| Formula | Space group | Case | Theory | Remark | Result |
|---|---|---|---|---|---|
| GeAt2 | P63mc | - | r2SCAN+rVV10 | - | electron effective mass 0.18 electron masses |
| Mo3Fe | Pm-3n | - | HISS | without LO-TO splitting | highest zone-center phonon 284 cm⁻¹ |
| hexagonal SrCuSn | P6_3/mmc | - | MS0 | - | formation energy -0.44 eV per atom |
| tetragonal Hf4FeGa | P4/mcc | - | SevenNet-0 (machine-learned potential) | - | bulk modulus 116 GPa |
| cubic Zn6TiO8 | Fm-3m | - | DFT (r2SCAN) | - | hole mass (harmonic mean over directions) 0.877 m_e |
| tetragonal Sr2Ca2Sb2S | I4/mmm | - | DFT-PBEsol | - | hole mass (harmonic mean over directions) 0.329 m_e |
| cubic Pu4SeS3 | Pm-3m | biaxial ε∥ = +2.4%, (001) plane | DFT (LDA) | - | volume 21.9 Å³ per atom |
| rock-salt InN | Fm-3m | biaxial ε∥ = -1.6%, (001) plane | DFT-PBEsol | - | energy relative to the unstrained cell 6.710 meV/atom; mean in-plane stress, positive in tension -5.383 GPa |
| HgZn3S2Se2 | R3m | - | MACE-MPA-0 (machine-learned potential) | - | bulk modulus 54 GPa |
| cubic MnCo2Pb | Fm-3m | uniaxial strain ε = -0.75% along [001] | PBEsol+SOC | - | calculated band gap 0.00 eV |
| Pb4SnSe2Te3 | Imm2 | +4.5% biaxial strain in the (010) plane, other dimensions held | DFT (r2SCAN) | - | electron effective mass 0.18 electron masses |
| AlB4N5 | I-4 | +1.5% uniaxial strain along [001] | TPSS | - | volume 6.8 Å³ per atom |
| tetragonal MnCl2 | P4/nbm | - | DFT (r2SCAN) | - | magnetic moment 0.00 μB per atom |
| orthorhombic Ca4SSe3 | Cmmm | - | PET-OMAD-S (machine-learned potential) | - | bulk modulus 52 GPa |
| W2S3Se | P3m1 | - | MN15 | - | calculated smallest direct gap 3.165 eV |
| cubic AgCu4Sn | F-43m | - | DFT (r2SCAN) | without LO-TO splitting | highest zone-center phonon 310 cm⁻¹ |